DFT results

crystal; space group; functional; result
CoMoF₇; P2₁/c, #14; r2SCAN+U+rVV10; "density ρ 3.95 g/cm^3; formation energy with respect to competing phases 32 meV/atom"
InNbF₈; C2/c, #15; r2SCAN+rVV10; "density ρ 4.26 g/cm^3; formation energy with respect to competing phases 38 meV/atom; cohesive energy 4.77 eV atom⁻¹"